Calculated properties

Crystal & System & Theory & Remark & Result \\
\hline
metal-to-metal interface of bcc Mo(110) with an interfacial N dose of 7.1 × 10¹⁴ at/cm² & bottom-to-top order, close-packed directions parallel & DFT-r2SCAN & an idealized interface & mean Bader charge of the interlayer's N atoms -1.51 e; shortest N-Mo distance 2.05 Å \\
fcc Rh(111)/Rh(111) interface with 12.4 × 10¹⁴ N atoms/cm² between the two sides & layers listed bottom-up, with close-packed rows aligned and the two leads in twin orientation & DFT-r2SCAN & an idealized interface & mean Bader charge of the interlayer's N atoms -0.81 e; shortest N-Rh distance 1.91 Å \\
C54 TiSi2(001)/N/C54 TiSi2(001) stack with an interfacial N coverage of 11.9 atoms/nm² & bottom first and top last, parallel alignment of close-packed rows, a-axis shortest, c-axis longest & DFT-r2SCAN & an idealized interface & mean Bader charge of the interlayer's N atoms -2.20 e; shortest N-Si distance 1.71 Å; shortest N-Ti distance 2.09 Å \\
hcp Ru(10-10) on both sides of 6.9 N atoms per nm² & bottom-to-top order, close-packed directions parallel & DFT-r2SCAN & an idealized interface & mean Bader charge of the interlayer's N atoms -1.06 e; shortest N-Ru distance 1.99 Å \\
the C11b MoSi2(110) / 2.8 N atoms per nm² / C11b MoSi2(110) junction & listed from the bottom up, close-packed rows parallel & DFT-r2SCAN & an idealized interface & mean Bader charge of the interlayer's N atoms -2.28 e; shortest N-Si distance 1.80 Å; shortest N-Mo distance 2.04 Å \\
bcc W(110) metal-to-metal contact with an interfacial layer of melt-quenched W2N, ca. 10 Å thick & lowest-energy of 3 small samples, layers listed bottom to top, close-packed rows parallel & DFT-r2SCAN & a learned potential made the glass; the film has reacted with the leads & mean Bader charge of the interlayer's N atoms -1.53 e; mean Bader charge of the interlayer's W atoms 0.61 e \\